Computed values

We ran r²SCAN+rVV10 on 6-layer WSe2 with AbA BcB CaC AbA BcB CaC stacking (site letters run upward through the stack, cations lowercase and anions uppercase) (remark: not checked against measurements) and found that its share of the conduction band minimum on layer 5 from the bottom is 3 % and its share of the conduction band minimum on layer 6 from the bottom is 0.00 %.